DFT results

1. unfunctionalized (101̄0) face of ZnO in the wurtzite structure, surface Zn atom (bonded to H and 3 O; 0.3 Å above the adsorbate-free surface's top heavy atom) beside reacted GeH4 (split into GeH3 (on O) and H (on Zn)), coverage 0.75 × 10¹⁴ cm⁻²: r²SCAN ΔSCF on r²SCAN+rVV10 geometries (remark: its lab check passed, but had no case like this; its calibration, in a metal, may not carry over; other products may be lower) core-level Zn 2p3/2 binding energy (from the vacuum level of the adsorbate-free surface, calibrated to one measured line) 1026.51 eV